{"formula": "monoclinic HfO2", "case": "Ca-vacancy pair (Ca_Hf–V_O), charge +1, spin 1/2, on the O site with 3 Hf at a mean 2.08 Å, about C1 symmetry, nucleus: Ca with 6 O at 2.20 to 2.32 Å, part of the defect, 2.26 Å from the atom with the most spin", "xc": "r2SCAN on HSE06 geometries", "remark": "this charge is never the stable one", "quadrupole coupling eQVzz/h of ⁴³Ca [MHz]": -6.47, "net spin on the atom (in its Voronoi cell) [electrons]": -0.001}
{"formula": "a free-standing (001) film of 6 cation layers cut from monoclinic (P21/c) ZrO2", "case": "2×1 cell, bare, doped with 2 Nd for Zr and 1 O vacancy per 54 Å² cell, dopants in the second cation layer", "xc": "r2SCAN on r2SCAN+rVV10 geometries", "remark": "the same calculation in r2SCAN+rVV10 missed its lab check; includes a lasting rearrangement of the host; the doped film is only metastable with the dopants in the middle; includes a rearrangement of a face with the dopants in the middle", "segregation energy from the film's middle (negative if favorable) [eV per Nd]": -0.557}
{"formula": "Si–O bond cleavage in Si(OH)3-OTi(OH)3 (titanium silicate cluster model) by HF in aqueous solution", "case": "3 further explicit waters, etchant at 1 mol/L, associative path", "xc": "ωB97M-V/SMD//B3LYP-D4", "remark": "this method missed its lab check; includes the metal's uptake of water; the metal may hold too few waters; forms with a further bridge, which can be much lower, were left out", "Gibbs energy of the reactant complex relative to the separated reactants (25 °C) [kJ/mol]": -10.0, "Gibbs energy of the first transition state relative to the separated reactants (Si-F forms, 25 °C) [kJ/mol]": 27.9, "Gibbs energy of the intermediate relative to the separated reactants (adduct, 25 °C) [kJ/mol]": -2.1, "Gibbs energy of the second transition state relative to the separated reactants (Si-O breaks, 25 °C) [kJ/mol]": 23.0}
{"formula": "SiHN(CH2CH(CH3)(O))(CH3)2(ads) on Ni(111)", "xc": "optB88-vdW//rev-vdW-DF2", "remark": "the same calculation in rev-vdW-DF2 missed its lab check", "formation energy (against CH4(g), H2O(g), NH3(g), SiH4(g) and H2(g)) [eV]": 2.23}
{"formula": "hexagonal BN", "case": "Al-B pair (Al_B–B_N), at the measured lattice, charge +2", "xc": "r2SCAN meta-GGA", "Bader charge of B (one atom 1.1 Å from the defect's centre) [e]": 1.51, "Bader charge of N (mean over 2 atoms 1.7 Å from the defect's centre) [e]": -2.25, "Bader charge of B (one atom 2.0 Å from the defect's centre) [e]": 1.41, "Bader charge of B (one atom 2.2 Å from the defect's centre) [e]": 1.00, "Bader charge of B (one atom 2.6 Å from the defect's centre) [e]": 2.22, "Bader charge of N (one atom 2.6 Å from the defect's centre) [e]": -2.23}
{"formula": "4H-SiC", "sg": "P63mc", "case": "Se substituting for C (Se_C), 4H polytype, charge +2, on the C site with 4 Si at 1.89 Å, atom: Si with 3 C at 1.83 Å and 1 Se at 2.26 Å, 2.3 Å from the defect", "xc": "PBEsol ΔSCF on r2SCAN geometries", "remark": "such values missed their lab check; the frozen core may make Si's shifts 10 to 20% too large", "core-level Si 2p binding-energy shift (relative to the same site in the perfect crystal) [eV]": 1.27, "core-level Si 2p binding-energy shift (relative to the mean over Si's sites in the perfect crystal) [eV]": 1.25}
{"formula": "elementary step SiH3CH3* → SiH2CH3* + H* on the Si termination of tetragonal MoSi2(112) at 12.1 nm⁻² O precoverage", "case": "1.24 nm² cell", "xc": "RPBE//rev-vdW-DF2", "remark": "the surface itself rearranges; the layer has a lower arrangement that the search missed; may include a further rebuilding of the surface", "activation barrier from the adsorbed reactant [eV]": 1.51, "reverse activation barrier from the separately adsorbed products [eV]": 1.41}
{"formula": "amorphous In-Zn mixed oxide with a molar In-to-Zn ratio of 1:5", "case": "Zn atom (bonded to 4 O at 1.90 to 2.04 Å), defect-free, quenched sample 6", "xc": "LAK on r2SCAN geometries", "remark": "such values missed their lab check; a learned potential made the glass", "quadrupole coupling C_Q of ⁶⁷Zn [MHz]": 19.9}
{"formula": "β-Si3N4", "sg": "P63/m", "case": "C on Si's site next to Mg on Si's site, charge -1, spin 1/2, about C1 symmetry, nucleus: Si with 4 N at 1.68 to 1.75 Å, 3.24 Å from the atom with the most spin", "xc": "r2SCAN on HSE06 geometries", "net spin on the atom (in its Voronoi cell) [electrons]": 0.004}
{"formula": "bare amorphous InGaZnO4", "case": "etch step *GaCl + *O + HCl(g) → *GaCl-Cl + *O-H (HCl splitting its H-Cl bond; once the site has reacted with 1 HCl), at a site with one Ga that starts bonded to O at 1.82, O at 1.85, O at 1.87 and Cl at 2.14 Å, 1.16 nm² cell", "xc": "RPBE//r2SCAN+rVV10", "remark": "not checked against measurements; one patch of a glass that a learned potential made", "adsorption energy before reaction (negative if bound) [eV]": -0.25}
{"formula": "metal-ferroelectric-metal stack of (111)-oriented Pca2_1 Hf0.5Zr0.5O2 and Rh(111) electrodes at zero bias", "case": "6 cation planes thick, ordered alloy, fcc Rh strained to fit the film, abrupt single-domain model, polarization counted from cubic fluorite, with 1 O added for each outermost cation at its top interface, polarized toward the top interface", "xc": "spin-polarized r2SCAN+rVV10 on geometries relaxed without spin", "remark": "the same calculation in HSE06 missed its lab check", "electron barrier (interface that the polarization points away from) [eV]": 2.18, "electron barrier (interface that the polarization points toward) [eV]": 2.96, "hole barrier (interface that the polarization points away from) [eV]": 2.43, "hole barrier (interface that the polarization points toward) [eV]": 1.65}
{"formula": "chlorinated α-Al2O3(0001) with 5.1 on-top Cl and 5.1 bridging OH per nm²", "case": "reaction O-H* + Zr(NMe2)4 → O-Zr(NMe2)3* + HNMe2 (first ligand exchange), 1.37 nm² cell", "xc": "transition-state theory on r2SCAN+rVV10", "remark": "this method missed its lab check on barriers; a higher saddle may lie on the way; a lower path may exist", "log10 of the rate constant of crossing the barrier in s⁻¹ (from an intermediate, 100 °C)": -34.9, "log10 of the rate constant of crossing the barrier in s⁻¹ (from an intermediate, 200 °C)": -24.8, "log10 of the rate constant of crossing the barrier in s⁻¹ (from an intermediate, 300 °C)": -18.2, "log10 of the rate constant of crossing the barrier in s⁻¹ (from an intermediate, 400 °C)": -13.6}